{"formula": "Mg5Sb4Sr", "sg": "P-3m1", "case": "holes in the valence band", "xc": "r2SCAN + spin-orbit coupling", "remark": "The undoped crystal's own electrons and holes change the coefficient by 10 μV/K or more up to 10¹⁸ per cm³ at 600 K and up to 10¹⁹ at 900 K, and the second set's often at heavier doping and lower temperature too. Those values hang on the gap, and on giving electrons and holes the same relaxation time. r2SCAN usually makes a gap too narrow. HSE06 gives these bands a gap of 0.71 eV", "thermopower S with 1e+18 carriers/cm³ at 600 K [μV K⁻¹]": 471, "thermopower S with 1e+19 carriers/cm³ at 600 K [μV K⁻¹]": 290, "thermopower S with 1e+20 carriers/cm³ at 600 K [μV K⁻¹]": 135, "thermopower S with 1e+21 carriers/cm³ at 600 K [μV K⁻¹]": 43}
{"formula": "YbAl2S4", "sg": "Cccm", "case": "at 600 K", "xc": "r2SCAN meta-GGA", "3rd-order/2nd-order force ratio in percent for thermal displacements with classical statistics": 23, "percent of heat-carrying phonon scattering due to four-phonon processes": 17, "100 × κ_C/(κ_P + κ_C)": 14}